{"compound": "tetraboron carbide", "space_group": "Cm", "system": "Bi substituting for C, Wyckoff 2a site, 6-fold coordinated by B, mean neighbour distance 1.74 Å", "method": "r²SCAN with HSE06 band edges", "remark": "this method missed its lab check", "highest stable charge [e]": 1, "lowest stable charge [e]": -1}
{"compound": "bare Ta(110) surface", "system": "ordered monolayer of the phosphonic acid C12H24F3O3P (R-PO(OH)2 → RPO3H* + ½ H2, R = 12,12,12-trifluorododecyl), 3.26 molecules per square nanometre, with 1 in the computational cell", "method": "optB88-vdW on rev-vdW-DF2 geometries", "remark": "not checked against measurements", "reaction energy per molecule (from the uncoated surface and the gas, negative if favourable) [eV]": -4.81}
{"compound": "Ru2Al3 intermetallic", "space_group": "I4/mmm", "system": "freestanding 0.36 nm thick membrane with (101) surface orientation, made, 6-layer slab, Al-terminated on both sides, outermost Al–Al interlayer spacing 0.58 Å before relaxation", "method": "r2SCAN", "remark": "partly reconstructed from the ideal cut", "relaxed interlayer spacing (layers 1 and 2 from the top) [Å]": 0.247, "relaxed interlayer spacing (layers 2 and 3 from the top) [Å]": 1.256, "relaxed interlayer spacing (layers 3 and 4 from the top, negative as they have swapped) [Å]": -0.540}
{"compound": "amorphous HfO2 surface with F at an areal density of 6.7 atoms/nm²", "system": "surface Hf atom (bonded to 5 O and F, and to Br of the adsorbate; 3.2 Å below the adsorbate-free surface's top heavy atom) beside reacted HBr (split into Br (on Hf) and H (on O)), adsorbed at a surface density of 0.84 × 10¹⁴ per cm²", "method": "r²SCAN ΔSCF on r²SCAN+rVV10 geometries", "remark": "its lab check passed, but had no case like this; one small patch, and a learned potential made the glass; the surface is metastable, as it has a lower form; its calibration, in a metal, may not carry over; other products may be lower; less sure for a transition metal in a compound", "core-level Hf 4f7/2 binding energy (from the vacuum level of the adsorbate-free surface, calibrated to one measured line) [eV]": 22.39}
{"compound": "amorphous In-Ga-Zn-O (In:Ga:Zn = 1:1:2)", "system": "O atom (bonded to 2 In and 2 Zn; 3.23 Å from the defect) at an O vacancy (charge +2; the missing O was bonded to 2 In, 1 Ga and 1 Zn; nearest metals In at 2.3 Å, Zn at 2.5 Å, Ga at 2.8 Å, In at 2.8 Å and Ga at 3.0 Å)", "method": "r2SCAN", "remark": "not checked against measurements; a learned potential made the glass; without the cell's charged background, about 0.2 eV higher per unit of positive charge; with the core hole its sign may differ", "initial-state O 1s binding-energy shift (relative to its element's mean in the defect-free film) [eV]": 0.48, "initial-state O 1s binding-energy shift (relative to the same atom without the defect) [eV]": 0.14}
{"compound": "ZB indium monophosphide", "system": "Ar interstitial defect, in the lowest-lying minimum on its diffusion path", "method": "HSE06", "remark": "a rival form or path lies close; the same calculation in r2SCAN missed its lab check", "relaxation volume (charge 0) [Å³]": 25.0}
{"compound": "Rh(C2H4)2Cp adsorbed on Rh(100)", "method": "rev-vdW-DF2", "remark": "this method missed its lab check on binding energies; an adsorbate's ring lies on the surface, and has nearly left its metal; some starts fell apart, so it may be short-lived", "harmonic free energy of adsorption at 10 Pa (200 °C) [eV]": -2.14, "harmonic free energy of adsorption at 10 Pa (300 °C) [eV]": -1.85, "harmonic free energy of adsorption at 10 Pa (400 °C) [eV]": -1.57}
{"compound": "NH2/NH-terminated β-Si3N4(10-10) with 4.5 NH2 nm⁻² and 4.5 NH nm⁻²", "system": "surface Si atom (bonded to 3 N, and to O of the adsorbate; 1.7 Å below the adsorbate-free surface's top heavy atom) beside reacted O2 (split into O (on Si) and H2NO (with NH2 from the slab, with no bond to the surface)), adsorbed at a surface density of 0.76 × 10¹⁴ per cm²", "method": "r²SCAN+rVV10", "remark": "other products may be lower", "shortest bond length Si-N [Å]": 1.73, "longest bond length Si-N [Å]": 1.74, "bond length Si-O (to the adsorbate) [Å]": 1.62}
{"compound": "reaction Si3H8* → SiH3SiHSiH3* + H* on Si-terminated IrSi(011) (axes b < a < c) precovered with 4.4 PF3 per nm²", "system": "1.57 nm² of surface per periodic cell", "method": "rev-vdW-DF2", "remark": "this method missed its lab check on clean surfaces' barriers; an adsorbate has partly split", "reverse activation barrier from the separately adsorbed products [eV]": 2.04}
{"compound": "C_O-H complex near the a-Al2O3/a-InGaZn4O7 interface", "system": "depth in a-InGaZn4O7 = 1.9 Å, relative to interface 1", "method": "TASK", "remark": "one site in one model; a metastable level in HSE06; the glass itself may hold the carrier; the passivant doesn't stay bonded at the defect; its depth differs with its charge; the same calculation in HSE06 missed its lab check", "transition level above valence band of amorphous InGaZn4O7 (+2/+1) [eV]": 0.82}
{"compound": "a single Ni adatom on Cu(100) under 1.5% of biaxial compression", "method": "RPBE", "remark": "the same calculation in r2SCAN+rVV10 missed its lab check on metal adatoms", "adsorption energy from the free atom (negative if bound) [eV]": -2.944}
{"compound": "wurtzite GaN", "space_group": "P63mc", "system": "Li on Ga's site next to Sc on Ga's site, charge -1, spin 1/2, about C1 symmetry, nucleus: N with 3 Ga at 1.94 to 1.95 Å and 1 Li at 2.36 Å, with the most spin", "method": "r²SCAN on HSE06 geometries", "quadrupole coupling eQVzz/h of ¹⁴N [MHz]": 3.57, "net spin on the atom (in its Voronoi cell) [electrons]": 0.702}
{"compound": "the second transition state in the aqueous cleavage of the B-O bond of B(OH)2-OSi(OH)3 (a cluster model of borosilicate glass) by F⁻", "system": "2 further explicit waters, etchant at 1 mol/L, associative path; at this point: B-O breaks", "method": "B3LYP-D4/C-PCM", "B-O distance (bond to the leaving group) [Å]": 2.407, "magnitude of the imaginary frequency [cm-1]": 115}
{"compound": "beta-Ga2O3", "space_group": "C2/m", "system": "Li on Ga's site next to a vacancy of O, charge +2, spin 1, on the Ga site with 4 O at a mean 1.84 Å and the O site with 3 Ga at a mean 1.91 Å, about Cs symmetry, nucleus: Ga with 6 O at 1.92 to 2.06 Å, 2.02 Å from the atom with the most spin, mean of 2 alike", "method": "HSE06", "remark": "the sign means little, as η is near 1", "quadrupole coupling eQVzz/h of ⁶⁹Ga [MHz]": 11.3, "field-gradient asymmetry η": 0.90}
{"compound": "cadmium(II) selenide", "space_group": "P6_3mc", "system": "copper interstitial at the I2 intrinsic stacking fault on the (0001) plane, +1 charge state, referenced to its preferred bulk site on the energetically favored side of the polar fault", "method": "PBEsol on rescaled r²SCAN geometries (VASP)", "remark": "not checked against measurements; uncertain by about 0.01 eV from the potential step across the fault", "site energy (1.6 Å from the fault's middle towards the anion face, beside 3 Se) [eV]": 0.000}
{"compound": "complexation reaction [Pt(OH)4(H2O)2] + NH3 ⇌ [Pt(NH3)(OH)4(H2O)] + H2O in aqueous medium", "method": "ωB97M-V/C-PCM//B3LYP-D4 with no outer waters", "remark": "not checked against measurements, and ωB97M-V/SMD's mean absolute error on binding constants is 9.3 log units", "log10 of the equilibrium constant at 25 °C": 12.4}
{"compound": "O3 on bare germanium(111), (2×2) with adatoms and rest atoms", "system": "coverage 0.60 per nm², reacted: split into O2 (on Ge) and O (on Ge), 1 O-O bond opened", "method": "RPBE-D3//r²SCAN+rVV10", "remark": "the same calculation in r2SCAN+rVV10 missed its lab check; other products may be lower", "reactive adsorption energy from the gas (negative if exothermic) [eV]": -5.50}
{"compound": "lone Pd ad-atom on Ru(0001)", "method": "transition-state theory on PBEsol with r²SCAN+rVV10's prefactor", "remark": "the same calculation in r2SCAN+rVV10 missed its lab check on barriers", "rate per path of hopping in the easiest direction (25 °C) [s⁻¹]": 3.3e+09, "rate per path of hopping in the easiest direction (100 °C) [s⁻¹]": 1.2e+10, "rate per path of hopping in the easiest direction (250 °C) [s⁻¹]": 5.1e+10}
{"compound": "galena (lead monosulfide)", "space_group": "Fm-3m", "system": "Se substituting for S", "method": "r²SCAN+rVV10", "Bader charge of the Se atom (defect charge 0) [e]": -0.96}
{"compound": "ZrSSe/PtSe2 heterobilayer (ZrSSe on top, ordered S-Zr-Se from the bottom) under interlayer sliding from AbC AbC to AbC BcA stacking", "system": "stacking written from the bottom layer up, anion sites capitalized, lattice mismatch fully accommodated by strain", "method": "rev-vdW-DF2", "remark": "not checked against measurements; sensitive to the choice of valence shells", "interlayer binding energy (in AbC AbC stacking) [meV/Å²]": 20.23, "sliding barrier (out of AbC AbC stacking) [meV per unit cell]": 32.82, "sliding barrier per area (out of AbC AbC stacking) [meV/Å²]": 2.749, "sliding barrier (out of AbC BcA stacking) [meV per unit cell]": 7.16, "peak interlayer shear stress (out of AbC AbC stacking) [MPa]": 556}
{"compound": "regular Al-O bond near the interface of amorphous Al2O3 on β-Ga2O3(-201)", "system": "1.1 Å into the amorphous Al2O3 from interface 2, total charge 0, reaction: Al-O + H2 → Al-H + H-O", "method": "r²SCAN+rVV10 + transition-state theory with a kT/h prefactor", "remark": "one path at one site in one model; not checked against measurements", "log10 of the zero-point-corrected forward rate per second (at 125 °C)": -2.1, "log10 of the zero-point-corrected forward rate per second (at 400 °C)": 4.2}
{"compound": "otherwise bare Si0.5Ge0.5(001)-2×1 surface, biaxially strained by −2.0% to match the in-plane lattice of Si", "system": "reaction SiHCl* → SiCl* + H* (decomposition of an adsorbed fragment; the group's H moves to a surface Si atom that is two bonds from its site) bridging the two atoms of one dimer (Si and Si), cell cross-section 2.36 nm² parallel to the surface", "method": "r²SCAN+rVV10", "remark": "not checked against measurements; one random arrangement of the alloy", "reaction energy [eV]": 0.08}
{"compound": "elementary step NH3* → NH2* + H* on Cl-covered Ir(111) with 7.8 preadsorbed Cl atoms per nm²", "system": "1.03 nm² of surface per periodic cell", "method": "rev-vdW-DF2", "remark": "the layer rearranges into a higher form than its reference, and a lower one may exist; the search may have missed a lower arrangement of the layer", "N-H distance in the transition state (breaking bond) [Å]": 1.77, "magnitude of the transition state's imaginary frequency (rigid slab) [cm-1]": 226, "net Bader charge on the adsorbate in the transition state [e]": 0.01, "zero-point correction to the forward barrier [eV]": -0.23}
{"compound": "wurtzite aluminium nitride", "system": "Li substituting for Al neighboring a vacancy on the N sublattice, charge +2, spin 1/2, about Cs symmetry, nucleus: N with 4 Al at 1.87 to 1.90 Å, 2.91 Å from the atom with the most spin", "method": "HSE06", "principal ¹⁴N hyperfine value (smallest in size) [MHz]": 0.04, "principal ¹⁴N hyperfine value (middle in size) [MHz]": 0.08, "principal ¹⁴N hyperfine value (largest in size) [MHz]": 7.58, "core-polarization part of the isotropic ¹⁴N hyperfine coupling [MHz]": -2.35}
{"compound": "amorphous In-Ga mixed oxide with a molar In-to-Ga ratio of 1:2", "system": "In atom (neighbours O at 2.11, 2.17, 2.23, 2.27 and 2.35 Å; H at 1.85 Å; nearest metal Ga at 3.06 Å; 1.85 Å from the defect) at interstitial H (charge -1; as H on metal; nearest metals In at 1.8 Å, In at 2.0 Å, Ga at 2.7 Å, Ga at 2.9 Å and Ga at 3.0 Å)", "method": "r2SCAN", "remark": "not checked against measurements; a learned potential made the glass; usually not the lowest form at this charge; without the cell's charged background, about 0.2 eV higher per unit of positive charge; with the core hole its sign may differ", "initial-state In 1s binding-energy shift (relative to its element's mean in the defect-free film) [eV]": -0.16, "initial-state In 1s binding-energy shift (relative to the same atom without the defect) [eV]": -0.25}
{"compound": "α-cristobalite SiO2(101) with 4.9 single silanols per nm²", "system": "band of the bend of OH bonded to Si (mixed with the Si-O stretch of OH bonded to Si; motion of the slab's own bonds; 3 modes per cell) at the reacting site before the step O-H* + Si(nPr)(OMe)3 → O-Si(nPr)(OMe)2* + MeOH, 1.6 nm² cell", "method": "r²SCAN+rVV10", "share of the named motion in the band [%]": 60}
{"compound": "reaction Si2H6* → 2 SiH3* on Ni/Si-terminated NiSi(111) precovered with 0.6 iPr-dad per nm²", "system": "1.54 nm² cell, iPr-dad: 1,4-diisopropyl-1,4-diazabutadiene", "method": "harmonic transition-state theory on rev-vdW-DF2", "remark": "this method missed its lab check on clean surfaces' barriers", "log10 of the backward rate constant in s⁻¹ (300 °C, per site at unit coverages)": -5.0, "log10 of the reaction probability per collision from the gas (300 °C, if the layer doesn't block it)": -3.8}
{"compound": "columbium", "space_group": "Im-3m", "system": "interstitial Rh (Rh_i) diffusion", "method": "r2SCAN", "Bader charge of Rh (at the transition state) [e]": -1.57, "magnetic moment of Rh (at the transition state) [μB]": 0, "relaxation volume (at the transition state) [Å³]": 23.4, "shortest Rh-Nb distance (at the transition state) [Å]": 2.34}
{"compound": "ClF3 on hydroxylated wurtzite ZnO(0001) (5.6 bridging OH/nm²)", "system": "coverage 0.92 per nm², reacted: split into F2Cl (on O and Zn) and F (on Zn), 1 Cl-F bond opened", "method": "ωB97M-V//r²SCAN+rVV10", "remark": "not checked against measurements; the slab has an unscreened polarization field; other products may be lower", "reactive adsorption energy from the gas (negative if exothermic) [eV]": -3.83}
{"compound": "a-InGaZnO4 (low density, 5.24 g/cc)", "system": "Ga atom (bonded to 4 O; 3.56 Å from the defect) at an O vacancy (charge +2; the missing O was bonded to 1 In, 1 Ga and 1 Zn; nearest metals Ga at 2.4 Å, In at 2.5 Å, Zn at 2.6 Å, Ga at 2.8 Å and Zn at 3.3 Å)", "method": "r2SCAN", "remark": "not checked against measurements; a learned potential made the glass; without the cell's charged background, about 0.2 eV higher per unit of positive charge; with the core hole its sign may differ", "initial-state Ga 1s binding-energy shift (relative to its element's mean in the defect-free film) [eV]": 0.22, "initial-state Ga 1s binding-energy shift (relative to the same atom without the defect) [eV]": 0.12}
{"compound": "pyridine adsorbed on Si(100)-(2×1), with one Br on each dimer atom", "system": "molecularly adsorbed at 0.85 per nm²", "method": "RPBE-D3//r²SCAN+rVV10", "remark": "not checked against measurements", "adsorption energy (negative if bound) [eV]": -0.33}
{"compound": "cyclo[CCCHCHCH] adsorbed on Si-terminated PtSi(011) (axes b < a < c) precovered with 12.7 Pt per nm²", "system": "1.58 nm² of surface per periodic cell", "method": "rev-vdW-DF2", "remark": "this method missed its lab check on clean surfaces; the surface itself rearranges; the layer rearranges into a lower form than its reference; the layer is metastable", "formation energy (against CH4(g) and H2(g)) [eV]": 6.36, "change in adsorption energy from the clean surface (positive if weaker) [eV]": 0.31}